{"compound": "HfO2(-111) (monoclinic, fluorinated, F coverage 18.3 nm⁻²)", "system": "surface Hf atom (bonded to 4 F and 4 O; 2.2 Å below the adsorbate-free surface's top heavy atom) beside intact adsorbed ClF3, coverage 0.76 per nm²", "method": "r2SCAN on r2SCAN+rVV10 geometries", "remark": "the surface is metastable, as it has a lower form; partly dissociated, with a bond stretched by over 18%; a bond of the surface opens", "Bader charge on Hf in the ground state [e]": 2.73, "final-state partial charge on Hf from Bader analysis, including the charge of the core hole [e]": 2.93}